Simulation summary

| formula | symmetry | system | method | remark | result |
|---|---|---|---|---|---|
| Mo(PF₃)₆ at Si-terminated MoSi₂(112) (tetragonal polymorph) precovered by 3.6 CH₃ per nm² | - | 1.65 nm² surface supercell | optB88-vdW//rev-vdW-DF2 | the same calculation in rev-vdW-DF2 missed its lab check on clean surfaces | adsorption energy (negative if bound) -0.83 eV; change in adsorption energy from the clean surface (positive if weaker) -0.10 eV |
| amorphous In-Ga-Zn-O (In:Ga:Zn = 3:1:1) | - | O atom (bonded to 4 In; 3.52 Å from the defect) at interstitial H (charge -1; as a hydroxyl; nearest metals Ga at 2.6 Å, Ga at 2.7 Å, In at 2.7 Å, In at 2.8 Å and In at 3.2 Å) | HSE06 on r2SCAN geometries | such values missed their lab check; a learned potential made the glass; metals trap two of the electrons, and in HSE06 such forms are almost never as stable as charge +1 | quadrupole coupling C_Q of ¹⁷O 2.64 MHz |
| BN (boron nitride) | F4̄3m, no. 216 | nearest-neighbor C_B–S_N pair, charge +1, spin 1/2, about C3v symmetry, nucleus: C with 3 N at 1.46 Å and 1 S at 1.99 Å, part of the defect and with the most spin | r2SCAN on HSE06 geometries | in a test radical the isotropic part was over 25% off the all-electron value | isotropic ¹³C hyperfine coupling a 146 MHz; axial ¹³C hyperfine coupling b (A∥ = a + 2b) 68.7 MHz |
| Cl substituting for Al at the Σ5 (210)[001] symmetric tilt grain boundary in CsCl-type RuAl | - | 0.84 solute atoms per nm² | LAK + Landauer transport | the same calculation in r2SCAN missed its lab check on pure metals' clean boundaries; may not be converged | specific resistance added to the clean boundary's -0.030 fΩ m²; specific resistance 1.92 fΩ m²; mean electron reflection probability 71.8 %; Landauer conductance per area 0.3748 ×10¹⁵ S/m² |
| H₂O on Si-terminated tetragonal WSi₂(112) with 14.5 preadsorbed O atoms per nm² | - | 1.24 nm² surface supercell | optB88-vdW//rev-vdW-DF2 | the same calculation in rev-vdW-DF2 missed its lab check on clean surfaces; the surface itself rearranges; the layer rearranges into a higher form than its reference, and a lower one may exist; the layer has a lower arrangement that the search missed; may include a further rebuilding of the surface | adsorption energy (negative if bound) -1.30 eV; change in adsorption energy from the clean surface (positive if weaker) -0.88 eV |
| Ti₅Si₃ (pentatitanium trisilicide) | P6₃/mcm, no. 193 | Cᵢ defect, in equilibrium with CH₄ and H₂ at 1 bar each, compound phases excluded | PBEsol on rescaled r2SCAN geometries | not checked against measurements; beyond the dilute limit, so only a formal value | log10 of the solubility in C atoms per host atom (100 °C) 19.3; log10 of the solubility in C atoms per host atom (400 °C) 12.6; log10 of the solubility in C atoms per host atom (800 °C) 9.8 |
| β-Ga2O3 | C2/m | Si on Ga's site next to interstitial O, charge +1, at a 4-fold site of Ga and a 3-fold site of O, Cs symmetry, local vibrational mode: the 3rd highest of 5 | r2SCAN | its lab check passed, but had no case like this | isotope shift of the harmonic wavenumber (³⁰Si in place of ²⁸Si at the defect's Si) -13.0 cm-1 |
| reaction Pt(CH2CHCH2)2* → Pt(CH2CHCH2)* + CH2CHCH2* on Si-terminated PtSi(011) (axes b < a < c) precovered with 5.7 Cl per nm² | - | 1.58 nm² surface supercell | RPBE//rev-vdW-DF2 | the saddle is mainly another motion than the bond's breaking | energy of the transition state relative to the gas-phase reactant 2.34 eV; energy of the transition state less that on the clean surface, both relative to the gas 4.35 eV |